Calculated properties

With DFT (r2SCAN), we obtain for triclinic Sr$_{3}$PbI$_{8}$ (P$\bar{1}$, triclinic) a bulk modulus B$_{0}$ of 19 GPa.
Calculations on monoclinic Si$_{2}$Se (P2/c, monoclinic) with evGW0 yield a computed bandgap energy of 1.18 eV.
With DFT (r2SCAN), we obtain for monoclinic Pd$_{8}$Si$_{2}$P (C2/m, monoclinic) a shear elastic modulus of 41 GPa and a tensile modulus of 115 GPa.
Calculations on InGa2As3 (Cc) with DD-RSH-CAM with spin-orbit coupling yield a computed DD-RSH-CAM direct–fundamental gap difference E$_{g}$,dir − E$_{g}$ of 0.00 eV.
With r2SCAN+rVV10, we obtain for monoclinic B$_{4}$C (Cm, monoclinic) a bulk modulus B$_{0}$ of 248 GPa. As measured, B4C (R-3m) has a bulk modulus of 255 GPa.
Calculations on the orthorhombic Ir$_{2}$Si (112) surface (Pnma, orthorhombic) with DFT (r2SCAN) yield a WF of 4.97 eV.
Calculations on the trigonal Li$_{2}$BaTe$_{2}$ (0001) surface (P$\bar{3}$m1, trigonal) with DFT (r2SCAN) yield a specific surface energy of 0.27 J/m².
Calculations on NiAs-type BaO (P63/mmc) with r2SCAN+rVV10 yield a Wulff shape elongation of 1.03, a flatness of the Wulff polyhedron of 1, an area fraction of the dominant facet family in the Wulff shape of 34 %, a weighted surface energy of the Wulff shape of 0.84 J/m², a formation energy at a particle size of 5 nm of -2.690 eV atom⁻¹ and a sphericity Ψ of the equilibrium particle shape of 0.96.
Calculations on orthorhombic Ca$_{2}$ZnP$_{2}$ (Cmc2$_{1}$, orthorhombic) with DFT (r2SCAN) yield a magnetic moment per atom of 0.00 μ_B/atom.
With hybrid DFT (HSE06), we obtain for cubic Ga$_{8}$As$_{7}$P (F$\bar{4}$3m, cubic) an enthalpy of formation of -0.46 eV atom⁻¹.
Calculations on a Cr substitutional on Si (Cr$_{\mathrm{Si}}$) in willemite (Zn$_{2}$SiO$_{4}$) with r2SCAN, against HSE06's band edges yield a donor energy level below the bottom of the conduction band of 2.54 eV, an E$_{A}$ − E$_{V}$ of 4.74 eV, a depth of the defect's deepest level from the nearer band edge of 2.29 eV, a defect emission peak energy of 1.61 eV and a classical capture barrier of 0.70 eV.
With DFT (r2SCAN), we obtain for the orthorhombic GdNiC$_{2}$ (100) surface (Amm2, orthorhombic) (remark: on (100), next to Gd) a r2SCAN final-state (FS) energy of H$_{2}$ split into neighbouring adsorbates of -2.02 eV.
With the study of doping limits (r2SCAN, against HSE06's band edges), we obtain for cubic YSc$_{3}$O$_{6}$ (Ia$\bar{3}$, cubic) a p-type doping limit relative to the valence band maximum of 0.72 eV and an n-type doping limit (E$_{CBM}$ − E$_{F}$) of -0.32 eV.
With hybrid DFT (HSE06), we obtain for monoclinic Y$_{2}$SiO$_{5}$ (C2/c, monoclinic) a computed bandgap energy of 6.21 eV.
Calculations on layered perovskite Sr2RuO4 (I4/mmm) (no spin) with DFT (r2SCAN) yield an enthalpy of formation of -2.33 eV atom⁻¹.
Calculations on cubic Cu$_{3}$As (Pm$\bar{3}$m, cubic) with DFT (r2SCAN) yield a ρ$_{calc}$ of 8.64 g/cm3, a formation energy with respect to competing phases of 47 meV per atom and an electronic DOS g(E$_{F}$) of 0.28 per eV per atom. In the lab, Cu3As (hexagonal) shows a density of 7.85 g/cm³.
With r2SCAN+rVV10, we obtain for trigonal GdSiBr (P$\bar{3}$m1, trigonal) an energy barrier for interlayer sliding of 1.27 meV Å⁻² and a sliding barrier ΔE$_{slide}$ (larger value if there are two inequivalent gaps) of 1.27 meV Å⁻².
Calculations on the (110) surface of NiTiTeO6 (P42nm) with DFT (r2SCAN) yield a specific surface energy of 1.06 J/m².
With DFT (r2SCAN), we obtain for the (111) surface of ErPd2Ge (Pnma) a WF of 3.95 eV.
Calculations on In2TeS (P-6m2) with the study of doping limits (r2SCAN+rVV10, against HSE06's band edges) yield a p-type doping limit relative to the valence band maximum of -0.31 eV.
With DFT (r2SCAN), we obtain for a dilute Nb dopant in orthorhombic Ta$_{5}$Au (Cmmm, orthorhombic) a solution energy of Nb of -0.56 eV, a Nb dissolution enthalpy under solute-saturated conditions of -0.49 eV and a Nb-induced volume change per dopant atom of 1.1 Å3.
With r2SCAN+rVV10, we obtain for monoclinic Y$_{4}$Te$_{5}$S (C2/m, monoclinic) a ρ$_{calc}$ of 5.25 g/cm3, a formation energy with respect to competing phases of 123 meV per atom, a cohesive energy of 4.98 eV atom⁻¹ and an electronic DOS g(E$_{F}$) of 0.09 per eV per atom.
With RPBE against the same mixture relaxed again, we obtain for hexagonal GaZr$_{4}$N$_{3}$ (P6$_{3}$/mmc, hexagonal) (compare: mixture) a RPBE reaction energy for formation from the competing phases of 2 meV per atom.
Calculations on GaTiTaO6 (P42nm) (start: r²SCAN) with G0W0@r2SCAN yield a minimum direct gap from r²SCAN-based G₀W₀ of 3.79 eV and a r2SCAN-based G0W0 direct–fundamental gap difference of 0.00 eV.